Simulation summary

| Formula | Symmetry | Case | Method | Remark | Result |
|---|---|---|---|---|---|
| Hf0.5Zr0.5O2:La (Pca2₁, 12.5% cation-site substitution, 3.12% of O sites vacant for charge balance) | - | clamped to the polar phase's (111) plane at 0% biaxial strain, in its own lowest orientation, one quasi-random Hf14Zr14La4O62 cell | DFT (PBEsol) | not checked against measurements | shortest edge of the pseudocubic cell 5.121 Å; middle edge of the pseudocubic cell 5.161 Å; longest edge of the pseudocubic cell 5.265 Å |
| O2 on fluorinated m-ZrO2(001) (7.5 bridging F/nm²) | - | coverage 0.93 per nm², intact | r2SCAN+rVV10 | not checked against measurements | adsorption energy (negative if bound) -0.28 eV |
| indium zinc oxide (amorphous, 1 In per 5 Zn) | - | O atom (bonded to 4 Zn; 3.47 Å from the defect) at interstitial H (charge -1; as H on metal; nearest metals Zn at 1.6 Å, Zn at 1.7 Å, Zn at 2.9 Å, Zn at 3.2 Å and Zn at 3.2 Å) | HSE06 on r2SCAN geometries | such values missed their lab check; a learned potential made the glass; usually not the lowest form at this charge; includes a lasting rearrangement of the glass | quadrupole coupling C_Q of ¹⁷O -1.52 MHz |
| a-Ru54W36C10 | - | melt-quenched | DFT (PBEsol) | a learned potential made the glass | shortest distance from C to the nearest C 2.70 Å; shortest distance from C to the nearest W 2.01 Å; shortest distance from C to the nearest Ru 1.93 Å; shortest distance from W to the nearest W 2.52 Å; shortest distance from W to the nearest Ru 2.39 Å; shortest distance from Ru to the nearest Ru 2.39 Å |
| α-quartz SiO2 | - | vacancy on the Si sublattice complexed with H at an interstitial site, net spin 1 μB at charge -2 and 0 μB at charge -3, in a metastable form at charge -2 | HISS | one charge is never the lowest (negative U); an unsure charge correction; such values missed their lab check | relaxation energy (charge -2, from the geometry of charge -3) 1.43 eV; Huang Rhys factor (charge -2, from the geometry of charge -3) 31; effective phonon energy (charge -2, along the -2/-3 configuration coordinate) 38 meV; relaxation energy (charge -3, from the geometry of charge -2) 1.47 eV; Huang Rhys factor (charge -3, from the geometry of charge -2) 30; effective phonon energy (charge -3, along the -2/-3 configuration coordinate) 41 meV |
| gaseous PbH2 | - | name: lead dihydride | binary-encounter-Bethe (BEB) theory on G0W0 levels//ωB97X-D3(BJ) | not checked against measurements; too low, as an outer core shell is left out | total electron-impact ionization cross section at 70 eV 5.71 Å²; total electron-impact ionization cross section at 100 eV 5.06 Å²; total electron-impact ionization cross section at 200 eV 3.52 Å²; total electron-impact ionization cross section at 500 eV 1.87 Å²; total electron-impact ionization cross section at 1000 eV 1.09 Å² |
| (100)-oriented CoO with a clean surface | - | reaction Co* + 2 HCl(g) + pyridine(g) → Co vacancy holding 2 H + CoCl2(py)(g) (py = pyridine) at a top Co atom (originally bonded to 5 O), 1.42 nm² cell | rev-vdW-DF2//r2SCAN+rVV10 | not checked against measurements; a structure isn't fully relaxed; its electronic state is in doubt | overall reaction energy per atom removed -1.87 eV |
| ZB GaAs | - | substitutional Zn on the Ga site complexed with a vacancy on the As sublattice, net spin 0 μB at charge 0 and 1 μB at charge -1, in a metastable form at charge 0 | DD-r2SCAN | one charge is never the lowest (negative U); such barriers missed their lab check, and real ones can be far lower | classical capture barrier from the configuration-coordinate curves (electron capture at charge 0) 0.02 eV; Marcus capture barrier (electron capture at charge 0) 0.01 eV |
| zinc-blende InP | F-43m | C on P's site next to P on In's site, charge -1, C3v symmetry, local vibrational mode: the 3rd highest of 6, 2-fold degenerate, in a phonon gap | DFT (r2SCAN) | its lab check passed, but had no case like this | isotope shift of the harmonic wavenumber (¹³C in place of ¹²C at the defect's C) -0.9 cm-1 |
| Si52N56H16 supercell representing Si-rich amorphous SiN:H with 13 at% H | - | reaction Si-Si + HCl → Si-Cl + H-Si of one molecule with one Si-Si bond, at one 2.43 Å bond picked for a low transition state, with the attacked Si bonded to 3 N and 1 Si, and the leaving Si to 1 H, 2 N and 1 Si at angles of 106°, 110° and 117° to the bond | rev-vdW-DF2 on r2SCAN+rVV10 geometries | not checked against measurements; the glass is a bond-switching model | energy of the molecule beside the bond before it reacts (relative to the free gas and the empty glass) -0.43 eV |
| Ti2CN | I41/amd | Y migration by the vacancy mechanism, an ordered alloy, on Ti's site, paired with a vacancy of Ti | DFT (r2SCAN) | not checked against measurements; activation energies built on it missed their lab check | migration barrier (in all three dimensions) 4.37 eV; top of the highest hop in which the guest moves (above the lowest guest-vacancy pair) 4.16 eV |
| gallium zinc oxide (amorphous, 1 Ga per 5 Zn) | - | O atom (bonded to 1 Ga and 2 Zn; 3.17 Å from the defect) at an O vacancy holding one H (charge -1; as H on metal; the missing O was bonded to 4 Zn; nearest metals Zn at 1.6 Å, Zn at 1.8 Å, Zn at 1.8 Å, Zn at 2.5 Å and Zn at 3.4 Å) | DFT (r2SCAN) | not checked against measurements; a learned potential made the glass; metals trap two of the electrons, and in HSE06 such forms are almost never as stable as charge +1; without the cell's charged background, about 0.2 eV higher per unit of positive charge; with the core hole its sign may differ | initial-state O 1s binding-energy shift (relative to its element's mean in the defect-free film) -0.08 eV; initial-state O 1s binding-energy shift (relative to the same atom without the defect) 0.03 eV |
| amorphous InGaZnO4 of low density (5.53 g/cm³) | - | O atom (bonded to 2 In, 1 Ga and 1 Zn; 3.23 Å from the defect) at an O vacancy with one H 4.3 Å away (charge +1; as H on metal; the missing O was bonded to 3 Ga and 1 Zn; the metals nearest to the vacant site are Ga at 2.1 Å, Zn at 2.2 Å, Ga at 2.4 Å, Ga at 2.5 Å and Ga at 3.1 Å) | LAK on r2SCAN geometries | such values missed their lab check; a learned potential made the glass; the structure isn't a minimum in HSE06 | quadrupole coupling C_Q of ¹⁷O 3.35 MHz |
| hydrolysis of the Si–Sn bond in the SiGeSn cluster model SiF3-SnH3 by H2O in aqueous solution | - | 3 further explicit waters, in pure water, associative path | ωB97M-V/SMD//B3LYP-D4 | this method missed its lab check | electronic energy of the product complex relative to the separated reactants -96.5 kJ/mol |
| indium gallium oxide (amorphous, 2 In per 1 Ga) | - | O atom (bonded to 3 In and 1 Ga at 1.95 to 2.30 Å), defect-free, quenched sample 4 | LAK on r2SCAN geometries | such values missed their lab check; a learned potential made the glass | quadrupole coupling C_Q of ¹⁷O 2.56 MHz |
| H3O⁺-assisted cleavage of the Si–N bond of Si(NHSiH3)(OH)2-NHSiH3 (a Si3N4 model cluster) by HF in water | - | 3 further explicit waters, etchant at 1 mol/L, its parts already together, an alternative to the lowest path found, associative path | ωB97M-V/SMD//B3LYP-D4 | this method missed its lab check; rough, as a constrained structure stands in for a saddle; ωB97M-V's Si-N barriers are far below those from measured etch rates | Gibbs energy barrier at 25 °C (largest rise from the reactants or any minimum reached first) 32.5 kJ/mol |
| 3C-SiC (F-43m) containing 1.5×10²¹ cm⁻³ of substitutional Tl_Si (3.12% of the Si sublattice) | - | periodic array of neutral dopants, at the undoped r2SCAN lattice, no spin-orbit coupling | TASK on r2SCAN geometries | not checked against measurements; its carriers are neither clearly free nor bound; the valence band edge is ill-defined | calculated mean energy of the minority-spin impurity band in the gap (above the valence band edge) 0.25 eV; calculated bottom of the minority-spin impurity band in the gap (above the valence band edge) 0.11 eV; calculated top of the minority-spin impurity band in the gap (above the valence band edge) 0.39 eV; filling of the minority-spin impurity band in the gap 52 %; share on Tl of the minority-spin impurity band in the gap 14 %; share on Tl's neighbors of the minority-spin impurity band in the gap 31 % |
| NH2/NH-terminated β-Si3N4(0001) (6.0 and 6.0 nm⁻², respectively) | - | reaction Ta-N-H* + BCl3 → Ta-N-BCl2* + HCl (next cycle's ligand exchange; following N-H* + TaCl5 → N-TaCl4* + HCl and then N-TaCl4* + NH3 → N-TaCl3(NH2)* + HCl and then N-TaCl3(NH2)* + NH3 → N-TaCl2(NH2)2* + HCl and then N-TaCl2(NH2)2* + NH3 → N-TaCl(NH2)3* + HCl and then N-TaCl(NH2)3* + NH3 → N-Ta(NH2)4* + HCl; the grafted Ta is bonded to one NH of the surface), 1.50 nm² cell | HSE06-D3(BJ)//r2SCAN+rVV10 | not checked against measurements | adsorption energy before reaction (negative if bound) -2.23 eV; reaction energy (from the separated reactants to the separated products) -0.66 eV; reaction energy (from the separated reactants to the separated products, at the best site found) -0.88 eV; reaction energy (from the separated reactants to the adsorbed products, before desorption) -1.92 eV; desorption energy of the gaseous product 1.26 eV |
| Y-for-Hf substitution at the (010)-plane 180° ferroelectric domain wall in o-phase (Pca2_1) HfO2 | - | with the tetragonal pattern kept and the polar layers in register, at -2% biaxial strain across the polar axis, charge -1, defect at (0, 0, 0) of the non-polar parent's cell, one defect per 52 Å² of wall | LDA on r2SCAN+rVV10 geometries | not checked against measurements; the wall is held partway through a step, so it depends on the defects' spacing; uncorrected for its images' field, which can attract the wall | binding energy to the wall (positive if they attract) 0.369 eV |
| gallium zinc oxide (amorphous, 5 Ga per 1 Zn) | - | O atom (neighbours Ga at 1.86 Å (which has 4 O), Ga at 1.96 Å (4 O), Zn at 2.06 Å (5 O), Ga at 2.13 Å (6 O); 2.61 Å from the defect) at an O vacancy holding one H (charge +1; as H on metal; the missing O was bonded to 3 Ga; nearest metals Ga at 1.8 Å, Ga at 2.1 Å, Ga at 2.9 Å, Ga at 3.1 Å and Ga at 3.7 Å) | HSE06 ΔSCF on r2SCAN geometries | not checked against measurements; a learned potential made the glass; includes a lasting rearrangement of the glass; without the cell's charged background, about 0.2 eV higher per unit of positive charge | core-level O 1s binding-energy shift (relative to its element's mean in the defect-free film) 0.46 eV |
| the gas-phase protolysis Ni(acac)2 + (CH3)3CNH2 → Ni((CH3)3CNH)(acac) + Hacac | - | Hacac: acetylacetone (enol), acac: acetylacetonate | collision-limit rate theory on PW6B95-D3(BJ)//ωB97X-D3(BJ) | the same calculation in ωB97M-V missed its lab check on rates; no saddle was found, and the real rate may be far lower; a ground state's spin is unsure | log10 of an upper bound on the rate constant in cm³ molecule⁻¹ s⁻¹ (100 °C, high-pressure limit) -25.0; log10 of an upper bound on the rate constant in cm³ molecule⁻¹ s⁻¹ (200 °C, high-pressure limit) -21.6; log10 of an upper bound on the rate constant in cm³ molecule⁻¹ s⁻¹ (300 °C, high-pressure limit) -19.4; log10 of an upper bound on the rate constant in cm³ molecule⁻¹ s⁻¹ (400 °C, high-pressure limit) -17.9 |
| W-doped 2H-MoSe2 (P63/mmc) with 4.17% of Mo sites substituted (6.7×10²⁰ cm⁻³) | - | bulk layered crystal, periodic array of neutral dopants, at the undoped r2SCAN+rVV10 lattice, no spin-orbit coupling | HSE06 on r2SCAN+rVV10 geometries | not checked against measurements | number of free carriers per dopant in the host's bands 0.00; calculated band gap of the undoped host 1.388 eV; calculated gap between the doped cell's filled and empty bands (at the sampled k-points) 1.390 eV |
| bixbyite Sc2O3 | - | vacancy on the Sc sublattice, on the Sc site with 6 O neighbours at a mean 2.12 Å, net spin 0 μB at charge +1 and 1 μB at charge 0 | DD-r2SCAN | the spin is unsure; may be a broken-symmetry spin state | mass-weighted displacement ΔQ between the charge states (+1/0) 2.07 amu^½ Å; largest displacement of an atom between the charge states (+1/0) 0.18 Å |
| the aqueous cleavage of the In-As bond of InCl2(H2O)-AsH2 (a cluster model of InAs) by HF | - | 3 further explicit waters, etchant at 1 mol/L, an alternative to the lowest path found, a path on which the metal first binds the new group | LC-ωPBE-D3(BJ)/SMD//B3LYP-D4 | this method missed its lab check; the vibrations don't confirm a saddle; the metal has fewer neighbors than in many solids, so may react far more easily than its film; the metal may hold too few waters; ωB97M-V's barriers on metals are below measured ones | Gibbs energy barrier at 25 °C (largest rise from the reactants or any minimum reached first) 61.2 kJ/mol |
| rutile TiO2 | - | substitutional Cr on the Ti site, charge +1, spin 1/2, about C1 symmetry, nucleus: Ti with 6 O at 1.90 to 2.01 Å, 2.94 Å from the atom with the most spin | hybrid DFT (HSE06) | hardly checked against measurements for such a metal | principal ⁴⁷Ti hyperfine value (smallest in size) -7.12 MHz; principal ⁴⁷Ti hyperfine value (middle in size) -7.90 MHz; principal ⁴⁷Ti hyperfine value (largest in size) -9.28 MHz; core-polarization part of the isotropic ⁴⁷Ti hyperfine coupling 0.21 MHz |
| one Si atom on free-standing graphene with a trivacancy | - | at the transition state for passing through | r2SCAN+rVV10 | bonds of the sheet break open; the top is no saddle, but the path's highest minimum | net spin moment 0.00 μB |
| indium zinc oxide (amorphous, 2 In per 1 Zn) | - | O atom (bonded to 3 In; 3.02 Å from the defect) at interstitial H (charge -1; as a hydroxyl; nearest metals In at 2.4 Å, In at 2.7 Å, In at 2.7 Å, In at 3.3 Å and In at 3.4 Å) | DFT (r2SCAN) | not checked against measurements; a learned potential made the glass; it may ionize in a larger cell; metals trap two of the electrons, and in HSE06 such forms are almost never as stable as charge +1; without the cell's charged background, about 0.2 eV higher per unit of positive charge; with the core hole its sign may differ | initial-state O 1s binding-energy shift (relative to its element's mean in the defect-free film) 0.18 eV; initial-state O 1s binding-energy shift (relative to the same atom without the defect) 0.07 eV |
| Si | Fd-3m | Ni_i at the Frank partial (vacancy type), Burgers vector 1/3⟨111⟩, line along ⟨110⟩, fault plane (111), core structure: 5/7 ring, with every atom fourfold, one defect per 15.4 Å of line | HSE06 on r2SCAN geometries | not checked against measurements | most stable charge state (at the core, Fermi level at mid-gap) 0.00 e; most stable charge state (in the bulk, Fermi level at mid-gap) 0.00 e |
| In-Ga-Zn oxide (amorphous, 2:1:1 metal atomic ratio) | - | In atom (bonded to 5 O; to 6 O without the defect; 3.88 Å from the defect) at an O vacancy (charge +2; the missing O was bonded to 1 In and 2 Ga; nearest metals Ga at 1.7 Å, Ga at 2.2 Å, In at 2.3 Å, Zn at 3.1 Å and In at 3.3 Å) | DFT (r2SCAN) | not checked against measurements; a learned potential made the glass; includes a lasting rearrangement of the glass; without the cell's charged background, about 0.2 eV higher per unit of positive charge; with the core hole its sign may differ | initial-state In 1s binding-energy shift (relative to its element's mean in the defect-free film) 0.17 eV; initial-state In 1s binding-energy shift (relative to the same atom without the defect) 0.48 eV |
| intermediate of the gas-phase ligand exchange Sc(Me-amd)3 + BH3 → ScH(Me-amd)2 + BH2N(C(CH3)(NCH3))(CH3) | - | singlet, with both the old and the new bonds; Me-amd: N,N'-dimethylacetamidinate | ωB97X-D3(BJ) | - | entropy at 298 K and 1 bar relative to the separated reactants -173.5 J/(mol K); Sc-B distance (additional bond between the two reactants) 2.56 Å; Sc-B Mayer bond order (additional bond between the two reactants) 0.27; Sc-H distance (additional bond between the two reactants) 2.16 Å; Sc-H Mayer bond order (additional bond between the two reactants) 0.18; total Hirshfeld charge on the first reactant's atoms 0.25 e |
| BH2(ads) on Ru(10-15) with an initial acetylacetonate coverage of 1.8 per nm² | - | 1.69 nm² cell, acac: acetylacetonate | optB88-vdW//rev-vdW-DF2 | the same calculation in rev-vdW-DF2 missed its lab check on clean surfaces | formation energy (against BH3(g) and H2(g)) -2.69 eV |
| amorphous In-Ga-Zn oxide (In:Ga:Zn = 3:1:2) | - | Zn atom (bonded to 5 O; 3.16 Å from the defect) at an O vacancy holding one H (charge -1; as H on metal; the missing O was bonded to 3 In; nearest metals In at 1.9 Å, In at 2.2 Å, In at 2.2 Å, Zn at 3.5 Å and Zn at 3.5 Å) | LAK on r2SCAN geometries | such values missed their lab check; a learned potential made the glass; it may ionize in a larger cell; metals trap two of the electrons, and in HSE06 such forms are almost never as stable as charge +1; includes a lasting rearrangement of the glass; the sign means little, as η is near 1 | quadrupole coupling C_Q of ⁶⁷Zn -7.1 MHz |